SevenNet-0 (machine-learned potential) predicts that GeSi₅W₃ (C2, #5) has a transverse elastic wave velocity in the polycrystal of 1.998 km/s and a θ_D from elastic constants of 279.8 K.
Stillinger-Weber (force field) gives Cd₂S₂Te₃Zn₃ (Cm, #8) a transverse elastic wave velocity in the polycrystal of 2.291 km/s and a θ_D from elastic constants of 255.0 K.
HSEsol gives AlBaN₃Si (P2₁, #4) a transverse elastic wave velocity in the polycrystal of 4.689 km/s and a θ_D from elastic constants of 667.3 K.
MACE-MPA-0 (machine-learned potential) predicts that HfY₄Zn₆Zr (C2/m, #12) has a transverse elastic wave velocity in the polycrystal of 1.991 km/s and a θ_D from elastic constants of 240.4 K.